DFT results

TiSi₂ (#70), randomly distributed substitutional S on Si sites, defect-to-lattice-site ratio 2.9:100, corresponding to 4% of the silicon positions by DFT-PBEsol => typical S–S nearest-neighbor distance 4.78 Å, typical nearest-neighbor distance from S to Ti 2.46 Å, typical nearest-neighbor distance from S to Si 2.56 Å, typical Ti–Ti nearest-neighbor distance 3.16 Å, typical nearest-neighbor distance from Ti to Si 2.53 Å, typical Si–Si nearest-neighbor distance 2.50 Å